a bilayer of H-WSTe (S-W-Te from the bottom) on WSe2 with its upper layer shifted 1/6 of the cell's long diagonal from AbA AcA stacking (sites lettered from the bottom, anions in capitals, strained to a common lattice, AbA BaB is at 1/3) was studied in r2SCAN+rVV10 (remark: not checked against measurements), where its energy relative to AbA BaB stacking equals 46.25 meV per unit cell, its interlayer spacing between the facing atomic planes equals 3.504 Å and its electrostatic potential step (vacuum above minus below) equals 1415.2 mV.